First-principles data

According to DFT-r2SCAN, La3WO6(BO3) (space group P63) has an electron density of states mass of 5.0 m_e, an effective density of conduction states at 300 K of 2.8e+20 per cm³, a distance to the next conduction band of 0.06 eV, a hole mass of 9.4 m_e, a hole density of states mass of 17 m_e and an effective density of valence states at 300 K of 1.8e+21 per cm³.